Calculated properties

Q: What does r2SCAN with HSE06 band edges give for Be substituting for Y in cubic Y2O3 (site 8a, first coordination shell 6 × O, average site–O distance 2.28 Å) (remark: the host's gap may be too narrow; the carriers probably lie mostly on the host's atoms; this method missed its lab check)?
A: The E(3+/2+) - E_VBM is 0.73 eV and the E_CBM - E(3+/2+) is 4.93 eV.

Task: estimate the HSE06 result for Re substituting for Si in beta-Si3N4 (total magnetization (μB): 0 for q = -1, 1 for q = -2, metastable minimum for q = -1) (remark: one charge is never the lowest (negative U)).
Answer: E(-/2-) - E_VBM 2.62 eV and E_CBM - E(-/2-) 3.15 eV